First-principles data

Crystal & Symmetry & Method & Remark & Highest phonon wavenumber at q = 0 (without LO–TO splitting) [1/cm] & measured \\
\hline
Ca$_2$SbCl & P3m1, #156 & GGA-PBEsol & without LO-TO splitting & 238 & - \\
C & R$\bar{3}$m, #166 & r²SCAN+rVV10 & without LO-TO splitting & 1613 & C (diamond, Fd-3m): highest zone-centre phonon 1332 cm⁻¹ (single crystal, T2g, Raman) \\
Ni$_3$Pd & Pmmm, #47 & MACE-MPA-0 (machine-learned potential) & without LO-TO splitting & 243 & - \\
Sc$_2$S$_2$Se & I$\bar{4}$m2, #119 & GGA-PBEsol & without LO-TO splitting & 377 & - \\